First-principles data

When AuIn4 (Ccce) is calculated with MACE-MPA-0 (machine-learned potential), the modulus of rigidity (Hill average) is 6.91 GPa, the polycrystalline Young's modulus (Hill) is 19.66 GPa, the νH is 0.423, the longitudinal wave velocity of the polycrystalline aggregate is 2.464 km/s, the transverse sound velocity vt of the polycrystalline aggregate is 0.902 km/s and the Debye temperature derived from elastic moduli is 103.4 K.

When a Co dopant on a Si site (Co_Si) (next to 4 Sn) in orthorhombic GeSi3Sn2 (Imm2, No. 44) (1-in-15 replacement) is calculated with RPBE (remark: doubtful: the moment doesn't fit the electron count, so bands are partly filled on this k-mesh), the net spin magnetisation per cell is 0.750 μB and the maximum local spin moment is 0.710 μB.

When a La dopant on a Sr site (La_Sr) in tetragonal NiO6Sr2Te (I4/m, No. 87) (1-in-10 replacement) is calculated with PBE (remark: not the ground state), the net spin magnetisation per cell is 9 μB and the maximum local spin moment is 1.463 μB.

We ran r²SCAN+rVV10 on the (010) surface plane of monoclinic As4Ru (P21/c, No. 14) (7.6 Å thick layer) and found that its work function Φ is 4.87 eV.

We ran PET-OMat-S (machine-learned potential) on Ni3Sn2Sb2 (C2/m) and found that its volume is 18.4 Å³ per atom.

We ran optB88-vdW on orthorhombic Au2In2SbSn (Amm2, No. 38) (remark: doubtful: it includes the strain energy of another functional's geometry) and found that its heat of formation is -0.04 eV atom⁻¹.

We ran PBEsol on L11 CuNi and found that its average DOS within approximately ±0.2 eV of the Fermi level is 0.905 states/eV per atom, its ⟨vF⟩ is 3.327 10⁵ m/s and its maximum local spin moment is 0.000 μB.

We ran LDA on the (010) surface plane of orthorhombic MgN2Si (12.9 Å thick layer) and found that its electron affinity χ is 2.89 eV.